DFT results

With HSE06-D3(BJ)//r²SCAN+rVV10, we obtain for the ligand transfer F* + BI3 → I* + BFI2, which hands I to a top Zn atom (originally bonded to 4 F and 1 O) on fluorinated wz-ZnO(10-10), 11.9 F nm⁻² (surface unit cell of 1.34 nm²) (remark: r2SCAN+rVV10 missed its lab check on barriers; a higher saddle may lie on the way; the product has a lower form; the surface is metastable, as it has a lower form) a max_(i<j) (Ej − Ei) along the reaction path, including desorption of 0.83 eV.

Calculations on the ligand transfer F* + Ti(NMe2)4 → NMe2* + TiF(NMe2)3, which hands NMe2 to a top Hf atom (originally bonded to 6 F) on HfF4(100) facet (surface unit cell of 1.52 nm²) with r²SCAN+rVV10 (remark: this method missed its lab check on barriers; a higher saddle may lie on the way; a lower path may exist; a more strongly bound state lies off this path) yield a max_(i<j) (Ej − Ei) along the reaction path, including desorption of 1.50 eV.

Calculations on C in-diffusion at the Si/Ti-terminated C54-TiSi2(131) surface (lattice labelled with a < b < c, θ = 1.4 C atoms nm⁻², penetration from the preferred surface site to the preferred site no more than 2.15 Å deep) with BEEF-vdW on rescaled rev-vdW-DF2 geometries (remark: not checked against measurements; the highest saddle may be that of a move along the surface; the saddle leads to a state with a displaced host atom) yield an effective barrier for the overall process, ZPE not included of 0.65 eV.

Calculations on the reaction Si-H* + Cu(dmap)2 → Si-Cu(dmap)* + Hdmap (ligand exchange on a hydrogen-ended surface; dmap = 1-dimethylamino-2-propoxo) on Si(100)-(2×1):H, one H per surface dimer atom (surface cell area 1.18 nm²) with rev-vdW-DF2//r²SCAN+rVV10 (remark: not checked against measurements; a lower path may exist; the saddle may be that of another motion) yield a ΔE‡_overall, largest rise from any state to a subsequent one, desorption step included of 0.87 eV.

Calculations on the reaction O-Hf(C5H5)(NMe2)2* + H2O → O-Hf(C5H5)(NMe2)(OH)* + HNMe2 (co-reactant's ligand exchange; following O-H* + HfCp(NMe2)3 → O-Hf(C5H5)(NMe2)2* + HNMe2; the grafted Hf is bonded to two O of the surface) on hydroxylated monoclinic ZrO2(-111), with 4.5 bridging OH per nm² (1.33 nm² cell) with HSE06-D3(BJ)//r²SCAN+rVV10 (remark: r2SCAN+rVV10 missed its lab check on barriers; a higher saddle may lie on the way; the barrier may be largely the molecule's release from another site; the path ends above the lowest product, and the step's own rise may be far lower) yield a ΔE‡_overall, largest rise from any state to a subsequent one, desorption step included of 0.97 eV.

With ωB97M-V//r²SCAN+rVV10, we obtain for the reaction O-Mo(NtBu)2(NMe2)* → O-Mo(NtBu)(NMe2)(NH)* + Me2C=CH2 (alkene elimination; following O-H* + Mo(NtBu)2(NMe2)2 → O-Mo(NtBu)2(NMe2)* + HNMe2; the grafted Mo is bonded to one O of the surface) on α-cristobalite SiO2(101) with single silanols (one OH per surface Si) at 4.9 per nm² (surface cell area 1.63 nm²) (remark: not checked against measurements; a lower path may exist; the path ends above the lowest product, and the step's own rise may be far lower) a ΔE‡_overall, largest rise from any state to a subsequent one, desorption step included of 2.39 eV.

Calculations on outward diffusion of O at the TiN(100) surface (1.4 O atoms/nm², from its most stable site up to 2.15 Å deep to that on the surface) with r²SCAN+rVV10 on rescaled rev-vdW-DF2 geometries (remark: not checked against measurements; a host atom moved far off its site) yield an effective barrier for the overall process, ZPE not included of 0.06 eV.

Calculations on the etch step (*N)2(*NH)SiH + HF(g) + NH3(g) → (*N)(*NH)SiHF + *NH + NH3(g) (HF breaking the Si-N back bond (to *N), with NH3 as the proton's relay) on β-Si3N4(0001) with surface Si-H and NH densities of 6.0 and 6.0 nm⁻² (1.50 nm² supercell) with HSE06-D3(BJ)//r²SCAN+rVV10 with a ωB97M-V cluster correction (remark: r2SCAN+rVV10 missed its lab check on barriers; a better way to the gas may need less) yield a ΔE_overall (maximum of later-state minus earlier-state energy, incl. desorption) of 1.17 eV.

Calculations on H penetration into Mo(100) (most weakly bound atom of a 10.1 atoms/nm² H adlayer (8 per cell), the rest remaining adsorbed, from its most stable subsurface site within 2.15 Å of the surface to its most stable site at a depth of 2.15–4.3 Å) with RPBE on rescaled rev-vdW-DF2 geometries (remark: not checked against measurements) yield an effective barrier for the overall process, ZPE not included of 0.40 eV.

With BEEF-vdW on rescaled rev-vdW-DF2 geometries, we obtain for outward hopping of atomic F at the Rh(111) facet (the most weakly bound atom of an adsorbed layer of 5.3 F atoms/nm² (3 per cell), with the others left on the surface, from its most stable site 2.15 to 4.3 Å deep to that on the surface) (remark: not checked against measurements; a host atom moved far off its site; metastable, as a structure with a displaced host atom lies lower; a lower route may have been missed) an effective barrier for the overall process, ZPE not included of 0.95 eV.

With r²SCAN+rVV10, we obtain for the etch step (*F)2(*O)(*OH)2AlF → the surface without it + AlF3(g) (AlF3 leaving; once the site has reacted with 3 HF) on bare α-Al2O3(1-102) slab (1.22 nm² supercell) (remark: not checked against measurements; it's only for a move to another site; other bonds change too; the saddle may be that of another motion) a ΔE_overall (maximum of later-state minus earlier-state energy, incl. desorption) of 4.37 eV.

Calculations on the ligand transfer Cl* + Hacac → acac* + HCl, which hands acac to a top Pd atom (originally bonded to 4 Cl) on (110) surface of α-PdCl2 (surface unit cell of 1.55 nm²) with RPBE//r²SCAN+rVV10 (remark: r2SCAN+rVV10 missed its lab check on barriers; a lower path may exist; the product has a lower form; the saddle may be that of another motion) yield a max_(i<j) (Ej − Ei) along the reaction path, including desorption of 2.08 eV.

With RPBE//r²SCAN+rVV10, we obtain for the reaction O-La(iPrCp)2* + H2O → O-La(iPrCp)(OH)* + iPrCpH (co-reactant's ligand exchange; following O-H* + La(iPrCp)3 → O-La(iPrCp)2* + iPrCpH; the grafted La is bonded to one O and two OH of the surface) on hydroxylated hexagonal La2O3(0001), with 10.0 OH per nm² (1.20 nm² cell) (remark: r2SCAN+rVV10 missed its lab check on barriers; the barrier may be largely the molecule's release from another site; the path ends above the lowest product, and the step's own rise may be far lower) a ΔE‡_overall, largest rise from any state to a subsequent one, desorption step included of 0.58 eV.

With rev-vdW-DF2, we obtain for diffusion of Cl toward the bulk at the Al/Ru-terminated RuAl(110) surface (1.3 Cl/nm², surface → subsurface (2.15–4.3 Å), most stable sites) (remark: not checked against measurements; the saddle leads to a state with a displaced host atom) an effective barrier for the overall process, ZPE not included of 6.39 eV, a shift in activation energy due to zero-point vibrations of 0.01 eV and a pre-exponential factor at 300 °C of 1.2e+12 s⁻¹.

With BEEF-vdW on rescaled rev-vdW-DF2 geometries, we obtain for inward diffusion of C at the stepped Ru(10-15) surface (1.0 C atoms/nm², from its most stable site on the surface to that up to 2.15 Å deep) (remark: the same calculation in rev-vdW-DF2 missed its lab check; a lower route may have been missed) an effective barrier for the overall process, ZPE not included of 0.82 eV.

With r²SCAN+rVV10 on rescaled rev-vdW-DF2 geometries, we obtain for outward diffusion of O at the stepped Ir(211) surface (the most weakly bound atom of an adsorbed layer of 15.1 O atoms/nm² (11 per cell), with the others left on the surface, from its most stable site 2.15 to 4.3 Å deep to that up to 2.15 Å deep) (remark: not checked against measurements) an effective barrier for the overall process, ZPE not included of 1.87 eV.

With RPBE on rescaled rev-vdW-DF2 geometries, we obtain for diffusion of F toward the bulk at the Co/Si-terminated CoSi2(110) surface (fluorine coverage 1.2 nm⁻², from the most favorable site on the surface to the most favorable one at most 2.15 Å beneath it) (remark: not checked against measurements) an effective barrier for the overall process, ZPE not included of 4.43 eV.

With ωB97M-V//r²SCAN+rVV10, we obtain for the etch step *Hf + *OH + HF(g) + H2O(g) → *Hf-F + H2O(g) + H2O(g) (HF turning OH into H2O, with H2O as the proton's relay) on aminated (001) monoclinic HfO2 covered by 3.8 bridging NH2 and 3.8 bridging OH per square nanometre (surface unit cell of 1.06 nm²) (remark: not checked against measurements; a barrierless path may exist; a higher saddle may lie on the way; other bonds change too; the path doesn't form the gaseous product; the surface is metastable, as it has a lower form) a max_(i<j) (Ej − Ei) along the reaction path, including desorption of 1.63 eV.

With RPBE on rescaled rev-vdW-DF2 geometries, we obtain for inward diffusion of N at the Al-terminated Al3Ti(110) surface (the most weakly bound atom of an adsorbed layer of 5.7 N atoms/nm² (4 per cell), with the others left on the surface, from its most stable site up to 2.15 Å deep to that 2.15 to 5 Å deep) (remark: not checked against measurements; a lower route may have been missed) an effective barrier for the overall process, ZPE not included of 1.11 eV.

With RPBE on rescaled rev-vdW-DF2 geometries, we obtain for penetration of atomic hydrogen into the aluminum-terminated (100) surface of NiAl (most weakly bound H adatom at a coverage of 10.6 atoms/nm² (7 per cell), the rest remaining adsorbed, from its most stable surface site to its most stable subsurface site within 2.15 Å of the surface) (remark: not checked against measurements) an effective barrier for the overall process, ZPE not included of 0.67 eV.

Calculations on the ligand transfer F* + Hacac → acac* + HF, which hands acac to a top Li atom (originally bonded to 5 F) on LiF(100) facet (surface unit cell of 1.18 nm²) with rev-vdW-DF2//r²SCAN+rVV10 (remark: r2SCAN+rVV10 missed its lab check on barriers; a higher saddle may lie on the way; a lower path may exist; includes a rearrangement after desorption; the barrier may be largely the molecule's release from another site; the saddle may be that of another motion) yield a max_(i<j) (Ej − Ei) along the reaction path, including desorption of 2.03 eV.

Calculations on outdiffusion of oxygen at the ZrSi2(021) surface with Si termination (axis convention c < a < b, Γ_O = 1.6 nm⁻², subsurface (0–2.58 Å) to surface, between the most stable sites) with BEEF-vdW on rescaled rev-vdW-DF2 geometries (remark: not checked against measurements; a lower route may have been missed) yield an effective barrier for the overall process, ZPE not included of 0.89 eV.

Calculations on outward hopping of atomic S at the Ti(0001) facet (1.9 S atoms/nm², from the most stable subsurface site within 2.15 Å of the surface to the most stable surface site) with r²SCAN+rVV10 on rescaled rev-vdW-DF2 geometries (remark: not checked against measurements; magnetic, but relaxed without spin; a whole plane shifted sideways, so it may depend on the slab's size) yield an effective barrier for the overall process, ZPE not included of 0.24 eV.

Calculations on B penetration into Cu(110) (boron at 1.8 atoms per nm², moving from its lowest energy minimum at depths up to 2.15 Å to its lowest at depths of 2.15 to 4.3 Å) with rev-vdW-DF2 (remark: not checked against measurements; a host atom moved far off its site) yield an effective barrier for the overall process, ZPE not included of 0.92 eV, a shift in activation energy due to zero-point vibrations of -0.01 eV and a pre-exponential factor at 300 °C of 5.3e+12 s⁻¹.

Calculations on the reaction NH3(g) + C2H5* → NH2* + C2H6(g) (exchange with a surface group; the molecule's H atom bonds to the surface group's C atom, and the rest of the molecule stays on the surface) at a surface Ga atom on otherwise clean GaN(11-20) (a neighbouring N bears H, 1.14 nm² cell) with r²SCAN+rVV10 (remark: not checked against measurements; the barrier may be largely the molecule's release from another site; the path ends above the lowest product, and the step's own rise may be far lower) yield a ΔE‡_overall, largest rise from any state to a subsequent one, desorption step included of 2.15 eV.

Calculations on Cl migration (inward) at tetragonal WSi2(112) (Si termination) (1.2 Cl/nm², surface → subsurface (2.15–4.3 Å), most stable sites) with r²SCAN+rVV10 on rescaled rev-vdW-DF2 geometries (remark: not checked against measurements; the saddle leads to a state with a displaced host atom) yield an effective barrier for the overall process, ZPE not included of 10.76 eV.

Calculations on the ligand transfer F* + BCl3 → Cl* + BFCl2, which hands Cl to a top Sn atom (originally bonded to 6 F; already with 1 Cl in place of as many F) on SnF4(001) facet (surface unit cell of 1.65 nm²) with rev-vdW-DF2//r²SCAN+rVV10 (remark: r2SCAN+rVV10 missed its lab check on barriers; the product has a lower form) yield a max_(i<j) (Ej − Ei) along the reaction path, including desorption of 0.80 eV.

Calculations on outdiffusion of fluorine at the ScSi(010) surface with Sc termination (axes c < a < b, 1.7 F atoms/nm², from its most stable site 2.15 to 4.3 Å deep to that up to 2.15 Å deep) with rev-vdW-DF2 (remark: not checked against measurements) yield an effective barrier for the overall process, ZPE not included of 1.73 eV, a shift in activation energy due to zero-point vibrations of -0.02 eV and a pre-exponential factor at 300 °C of 6.6e+12 s⁻¹.

Calculations on outward diffusive transport of B at the mixed Al–Rh termination of RhAl(110) (1.3 × 10¹⁴ B atoms/cm², migration from the most favorable site 2.15–4.3 Å deep to the most favorable one no deeper than 2.15 Å) with rev-vdW-DF2 (remark: not checked against measurements) yield an effective barrier for the overall process, ZPE not included of 0.55 eV, a shift in activation energy due to zero-point vibrations of -0.03 eV and a pre-exponential factor at 300 °C of 8.7e+12 s⁻¹.

With rev-vdW-DF2//r²SCAN+rVV10, we obtain for the etch step *Ir + *OH + HF(g) → *Ir-F + H2O(g) (HF turning OH into H2O; once the site has reacted with 1 HF) on clean (110) surface of IrO2 (surface unit cell of 1.20 nm²) (remark: not checked against measurements; a better way to the gas may need less; a structure isn't fully relaxed; its electronic state is in doubt; other bonds change too; the saddle covers only part of the step) a max_(i<j) (Ej − Ei) along the reaction path, including desorption of 2.31 eV.

Calculations on the reaction O-H* + ZrCp(NMe2)3 → O-Zr(C5H5)(NMe2)2* + HNMe2 (first ligand exchange) on Ge(100)-(2×1), with one OH and one H on each dimer, and every OH on the same side of the row (1.28 nm² cell) with rev-vdW-DF2//r²SCAN+rVV10 (remark: r2SCAN+rVV10 missed its lab check on barriers; no saddle was found; the barrier from the intact adsorbed state is unknown) yield a ΔE‡_overall, largest rise from any state to a subsequent one, desorption step included of 0.67 eV.